Zr3Ti3Sn2Ge (space group P-62m, hexagonal) by r2SCAN-L -> density of states within about 0.2 eV of the Fermi energy 0.559 states/eV per atom
MnPtPdSn (space group F-43m, cubic), at 4 gigapascals by WC -> net magnetization 1.00 μB per atom
Sc2In2As3F3 (space group C2, monoclinic) by LAK -> effective mass of electrons 0.24 m_0
Y3PdLi2 (space group P4/mmm, tetragonal) by r²SCAN -> density of states within about 0.2 eV of the Fermi energy 0.882 states/eV per atom
Ta3Ti3Ir2 (space group R32, rhombohedral) by r2SCAN+rVV10 -> density of states within about 0.2 eV of the Fermi energy 0.671 states/eV per atom
Ti2MnFeIr2Al2 (space group P-4m2, tetragonal) by MS0 -> volume per atom 13.3 Å³/atom
ScAgAlSn (space group Pmmm, orthorhombic) by SevenNet-l3i5 (machine-learned potential) -> heat of formation -0.37 eV/atom
Sr10N4SeS3 (space group P1, triclinic), (010) in-plane biaxial strain of -1% by HSE06 -> calculated Eg^dir 1.760 eV, mh* (harmonic average over directions) 1.879 m_0, strain energy per atom 1.734 meV/atom, mean biaxial stress (tension positive) -1.108 GPa
MnSnSe4 (space group P2/m, monoclinic), parallel spin alignment by rVV10 -> a-axis lattice constant 6.270 angstrom, unit cell dimension b 3.749 angstrom, cell parameter along the c axis 6.631 angstrom, volumetric mass density 5.507 g/cm3, average nearest-neighbor distance ⟨dNN⟩ 2.570 angstrom
Nb3WC2N2 (space group P3m1, trigonal) by MS-B86bl (remark: doubtful: it includes the strain energy of another functional's geometry) -> heat of formation -0.57 eV/atom
Ti4PbC3 (space group P6_3/mmc, hexagonal) by PBEsol -> calculated energy gap 0.00 eV
SrCa3Po4 (space group Pm-3m) by vdW-DF-C09 -> calculated Eg^dir 1.588 eV
UPt2Sn (space group P6_3/mmc, hexagonal), (0001)-plane biaxial strain: +2.4%, cell clamped out of plane by LDA -> net magnetization 0.31 μB per atom
FeCoNi6B4 (space group Amm2, orthorhombic), at 12 gigapascals by PET-OMat-S (machine-learned potential) -> volume per atom 8.4 Å³/atom
C4H20Cl6Ir2O6 (space group P-1, triclinic), under uniaxial strain of +1.5% in the [100] direction by optB88-vdW -> calculated energy gap 2.11 eV
Rb3SF (space group Pm-3m, cubic) by LDA -> calculated energy gap 2.21 eV
MnFe4Al3 (space group P4/mmm, tetragonal), under uniaxial strain of +2% in the [001] direction by LDA (remark: doubtful) -> density of states within about 0.2 eV of the Fermi energy 0.943 states/eV per atom, spin polarisation in the vicinity of the Fermi level 53.91 %, maximum spin magnetic moment on a single atom 1.439 Bohr magnetons, magnetocrystalline anisotropy energy (positive for an easy axis) 0.032 meV/atom, MAE density (easy axis if positive) 0.467 MJ/m³, element-resolved orbital moment for the most magnetic element 0.020 Bohr magnetons
TaW5Mo (space group Fmm2), -4.5% biaxial strain in the (001) plane, other dimensions held by r²SCAN -> density of states within about 0.2 eV of the Fermi energy 0.393 states/eV per atom, mean biaxial stress (tension positive) -38.85 GPa
W5Mn (space group Cmmm) by PBEsol (remark: without LO-TO splitting) -> highest optical phonon frequency at Γ 229 cm-1
Ba3Au2Zn2P4 (space group P-3m1, trigonal), at 6 gigapascals by r²SCAN -> a-axis lattice constant 4.216 angstrom, cell parameter along the c axis 16.07 angstrom, volumetric mass density 7.115 g/cm3, average nearest-neighbor distance ⟨dNN⟩ 2.641 angstrom, shortest Ba–neighbor distance in the first coordination shell 3.145 angstrom, longest Ba bond length in the first coordination shell 3.573 angstrom
C22H24S4 (space group P-1, triclinic) by r2SCAN+rVV10 -> heat of formation -0.08 eV/atom
ordered Hf0.5Ti2.5Si2 (space group P4/m, tetragonal) by HSE06 -> calculated energy gap 0.00 eV
ZrScGa4 (space group P6/mmm, hexagonal) by WC -> density of states within about 0.2 eV of the Fermi energy 0.296 states/eV per atom
Y2S2Te (space group I4/mmm, tetragonal), in the unit cell of Bi2S2Te by r²SCAN -> lowest photon energy hν with α ≥ 10 μm⁻¹ 2.257 eV, optical reflectance for 589 nm light 29.91 %, refractive index at 589 nm 3.366, extinction coefficient κ (λ = 589 nm) 0.384, refractive index at 193 nm 1.764, extinction coefficient κ (λ = 193 nm) 1.314